AuMgBi [P3m1]
functional: PET-OMat-S (machine-learned potential)
volume: 24.5 Å³ per atom